Calculated properties

C3H8ON2 (space group Fdd2) by r2SCAN+rVV10 and r2SCAN -> hole polaron mass 7.5 m_e
ordered Mg0.25Cd0.75Te (space group Amm2) by r2SCAN+rVV10 and r2SCAN -> hole polaron mass 0.77 m_e
SnHgS (space group P3m1) by r2SCAN+rVV10 and r2SCAN -> hole polaron mass 0.42 m_e
orthorhombic Bi2Se3 (space group Pnma) by r2SCAN+rVV10 and r2SCAN -> hole polaron mass 1.1 m_e